Compound; Case; Method; Remark; Result
thermal ALD of RuAl on Al-terminated RuAl(100) from Ru(acac)3, then AlH3(N(CH3)3); doses: 10 Pa for 2 s then 100 Pa for 10 s, with 5 s purges, acac: acetylacetonate; a mean-field microkinetic model on optB88-vdW//rev-vdW-DF2 (worse than guessing on published processes); "this model missed its lab check; the model has no sink for the precursor's carbon, so any that stays limits growth; some by-products' volatility is assumed; saturation is unsure, as dense layers rebuild the surface; growth, off the film's composition, with solid Al2O3 favoured; the amount may depend on the film's assumed reach; the co-reactant alone keeps depositing its own metal"; "net Al growth per cycle (200 °C) 6.3 atoms/nm²; net Ru growth per cycle (200 °C) 2.4 atoms/nm²"
Co(acac)2/Al(CH3)2Cl/H2 thermal ALD process for CoAl on Al/Co-terminated CoAl(110); doses: 10 Pa for 2 s then 100 Pa for 10 s then 100 Pa for 10 s, with 5 s purges, acac: acetylacetonate; a mean-field microkinetic model on rev-vdW-DF2 (worse than guessing on published processes); "this model missed its lab check; the model has no sink for the precursor's carbon, so any that stays limits growth; self-limited growth, with solid Al2O3 favoured; not yet steady"; "net Al growth per cycle (300 °C) 0.19 atoms/nm²; net Co growth per cycle (300 °C) 0.19 atoms/nm²"